TS(NbBr₅ + SiHCl₃ → Nb(SiCl₃)Br₄ + HBr, gas-phase silylation), on the singlet surface
functional: ωB97X-D3(BJ)
H-Br distance (forming bond): 1.56 Å
H-Br Mayer bond order (forming bond): 0.57

activated complex in the gas-phase protolytic reaction between WBr₂F₃ and HF that yields WBrF₄ and HBr, doublet pathway
functional: ωB97X-D3(BJ)
H-Br distance (forming bond): 1.60 Å
H-Br Mayer bond order (forming bond): 0.64